aqueous-phase substitution reaction [Au(H2O)2]⁺ + C2H8N2 → [Au(C2H9N2)(OH)]⁺ + H2O, ligand, in any protonation state: ethylenediamine by DLPNO-CCSD(T)/CBS//B3LYP-D4 plus ωB97M-V/SMD solvation with no outer waters (remark: the same calculation in ωB97M-V/SMD missed its lab check; the method's mean absolute error on like measurements is 9.5 log units) => binding constant expressed as log10 K at 25 °C 19.7
dissociative electron attachment to gas-phase RuCl3(OH) forming OH⁻ and RuCl3 by B2GP-PLYP-D3(BJ)//ωB97X-D3(BJ) (remark: not checked against measurements) => thermochemical threshold at 0 K 1.03 eV
RP-phase Sr4Ti3O10 co-doped with 1 La at the Sr site and 1 Al at the Ti site per 2 f.u., lowest arrangement found, stress-free, space group C2, the ideal Ruddlesden-Popper cell's axes a ≤ b, single domain at 0 K and fixed strain by r²SCAN+rVV10 with PBEsol's Born charges and ε∞ (remark: this method missed its lab check; functionals disagree over twofold along one direction; the soft mode is very sensitive to the pseudopotentials) => lowest principal value of the static dielectric constant κ 27.8, median eigenvalue of the static permittivity tensor εs 91.2, max. principal static k-value 159
shorted thin-film capacitor of wurtzite-structured AlN(0001) with C-terminated TaC(111) as top and bottom electrodes, 8-cation-layer monodomain film, abrupt interfaces, NaCl-type TaC strained to match by PBEsol in Quantum ESPRESSO on r²SCAN+rVV10 geometries (remark: not checked against measurements) => electric field in the film perpendicular to the interfaces (positive in the polarisation direction) 9.0 MV/cm
TaNiB2 (Pnma), r2SCAN structure, axes b < a < c by DFT (PBEsol) => ballistic-limit conductance per cross-sectional area, current crossing the (111) plane 0.345 ×10¹⁵ S/m²
Au4 cluster on W(110), most stable horizontal arrangement by r²SCAN+rVV10 => minimum Au-Au interatomic distance in the cluster 3.04 Å, shortest distance to a surface W atom 2.69 Å, net Bader charge of the cluster -2.02 e, cluster net spin magnetic moment from Hirshfeld analysis 0.0 Bohr magnetons, E_adh, frozen free-cluster reference (positive = bound) 13.11 eV
monoclinic HfO2 (P2_1/c, #14), (H(i)–N(i)) defect complex, net spin moment: 0 μB for charge +2, 1 μB for charge +1, metastable defect configuration for charge +1 by hybrid DFT (HSE06) (remark: one charge is never the lowest (negative U); the host also self-traps holes; such energies were too low in their lab check) => vertical transition energy for radiative hole capture, initial charge state +1 3.91 eV
TiO2 (anatase, 8 f.u.) with Al on 1 of the Ti sites and F on 1 of the O sites, lowest-energy configuration found, zero stress, space group Cm, ideal anatase axes with a ≤ b by DFT (LDA) (remark: the same calculation in r2SCAN+rVV10 missed its lab check) => frequency of the soft mode polarized along a 159 cm-1, frequency of the soft mode polarized along b 230 cm-1, soft-mode frequency along the c axis 363 cm-1, proportion of the ionic dielectric response along a arising from the soft phonon 0.15, soft-mode share of the b-axis lattice permittivity 0.19, fraction of the c-axis ionic permittivity due to the soft mode 0.15
ionizing collision of an electron with a free MoF(NH2) molecule producing Mo(NH2) + F⁺ + 2e by r²SCAN-D4//ωB97X-D3(BJ) (remark: not checked against measurements; a structure keeps a stray imaginary mode) => thermochemical threshold at 0 K 23.12 eV
the gas-phase dissociation Ir(NH2)3 → Ir(NH2)2 + NH2 by PBE0-D3(BJ)//ωB97X-D3(BJ) (remark: not checked against measurements; includes a large, rough spin-orbit shift) => BDE(0 K) 3.43 eV
5-atom Al cluster on TiN(111) terminated by a complete NH layer at the positions of the next N layer, most favorable stacked or standing-up configuration by r²SCAN+rVV10 (remark: an idealized termination) => minimum Al-Al interatomic distance in the cluster 2.48 Å, shortest distance to a surface N atom 1.91 Å, net Bader charge of the cluster 4.54 e, cluster net spin magnetic moment from Hirshfeld analysis 0.0 Bohr magnetons, E_adh, frozen free-cluster reference (positive = bound) 7.92 eV
free-standing wurtzite (P6_3mc) AlN(11-20) slab with 5 cation layers, uncovered surfaces by r²SCAN+rVV10 (remark: not checked against measurements) => average bond length in cation layer 1 from the surface (averaged over both surfaces) 1.807 Å, average bond length in cation layer 2 from the surface (averaged over both surfaces) 1.883 Å, average bond length in cation layer 3 from the surface (averaged over both surfaces) 1.899 Å
OH-terminated amorphous SiO2 (4.1 OH nm⁻²), reaction O-[C3H9Si]* + Hf(MeCp)2Me(OMe) → O-Hf(MeCp)2(OMe)* + [C3H9Si]Me (Hf(MeCp)2Me(OMe) = methoxo(methyl)bis(methylcyclopentadienyl)hafnium) at a full inhibitor layer of (dimethylamino)trimethylsilane (bound by SiMe3(NMe2) + H* → SiC3H9* + C2H7N; 2.8 per nm²), 1.45 nm² surface unit cell, gas-phase pressure of 10 Pa by transition-state theory on optB88-vdW//r²SCAN+rVV10 (remark: not checked against measurements; from a constrained structure, not a true saddle; one patch of a glass that a learned potential made; the slab has a lower form; with estimated vibrations) => common logarithm of the forward reaction rate coefficient (per second, from the adsorbed state) at 250 °C -25.2
zinc-blende AlAs (#216), substitutional bromine impurity at the arsenic site by hybrid DFT (HSE06) (remark: a charge may not be stable) => ZPL for capture of a valence-band hole (initial charge state +1) 1.63 eV, relaxation energy for hole capture in charge state +1 0.48 eV, avg. phonon energy (h⁺ capture at q = +1) 26 meV, lower bound on the HR factor for hole capture at charge +1 18.8, classical activation energy for non-radiative capture of a hole by the defect with charge +1 0.68 eV, PL peak position for radiative hole capture by the +1 charge state 1.15 eV
interstitial F in amorphous InGaZnO4 (cooled at 270 K/ps), at a site where it rests at charge -1 as a fluoride ion, with F bonded to Zn at 2.21 Å, In at 2.21 Å, In at 2.28 Å, Fermi level at the conduction band minimum, against ½F2 by DFT (r2SCAN) (remark: a learned potential made the glass; not checked against measurements; one site in one model) => E_f (q = -1) -3.36 eV
gas-phase reaction Al(acac)I2 → Al(CH3C(O)CHC(CH2)O)I + HI, acac: acetylacetonate by rev-vdW-DF2//PBE0-D3(BJ) (remark: not checked against measurements) => molar enthalpy of reaction at 298 K 260.8 kJ/mol